DFT results

Crystal	System	Theory	Remark	Phonon frequency (below which 50% of the heat is carried) [THz]	Phonon mean free path (below which 50% of the heat is carried) [nm]
c-indium oxide	Y replacing In, C2-symmetric In site, neutral, 1e20 defects/cm³, 300 K, relaxation-time approximation	HSE06 (partly with r2SCAN force constants) + T-matrix and Boltzmann transport	the same calculation in r2SCAN missed its lab check	1.6	120